B2GP-PLYP-D3(BJ)//ωB97X-D3(BJ) run on gas-phase electron-impact dissociative ionization SnH₃(NH₂) + e⁻ → NH₂⁺ + SnH₃ + 2e⁻ (remark: not checked against measurements) finished: thermodynamic energy threshold E_thr at 0 K = 14.19 eV